Simulation summary

Formula	Space group	System	Functional	Result
Ta2AlO6	P42/mnm	-	r²SCAN	crystal density 8.36 g/cm3; energy relative to competing phases 34 meV atom⁻¹; atomization energy per atom 7.13 eV/atom
BeZn2MgTe4	Pc	-	r²SCAN	mean atomic volume 28 Å³ per atom
Ag3F2	P63/mmc	-	r2SCAN+rVV10	magnetic moment per atom 0.0 Bohr magnetons per atom
GaInS2	R3m	-	r2SCAN+rVV10	mean atomic volume 24 Å³ per atom
CuTa7C8	Fm-3m	treated as non-magnetic	r²SCAN	computed E_gap 0.0 eV
La2CaO2	I4/mmm	-	PBEsol	shear modulus 19 GPa; Young's modulus (Y) 46 GPa
As2O5	P41212	-	r2SCAN+rVV10	computed E_gap 2.5 eV
MgCo2S4	Fd-3m	-	an optimally tuned hybrid	computed E_gap 1.8 eV
Sn2TaTi2C2	P-3m1	(0001) facet	r²SCAN	E_vac − EF 5.1 eV
IrSnZnMgSbO8	P212121	-	HSE06	computed E_gap 1.9 eV
orthorhombic MoCs2O4	-	-	r2SCAN+U, with faces that a learned potential relaxed and DFT didn't	nanoparticle formation energy ΔEf at a size of 5 nm, using slab models relaxed only with a machine-learned interatomic potential -2.152 eV/atom
K2TeO3	P-3	-	r2SCAN+rVV10	shear modulus 16 GPa; Young's modulus (Y) 42 GPa
MgB2F8	I4/m	-	r²SCAN	computed E_gap 8.9 eV
K3B6O10Br	R3m	-	r²SCAN	magnetic moment per atom 0.0 Bohr magnetons per atom
Sn2LaBaSe	P4/nmm	treated as non-magnetic	r2SCAN+rVV10	mean atomic volume 32 Å³ per atom
SnNb2Ta	P4/nmm	-	r²SCAN	computed E_gap 0.0 eV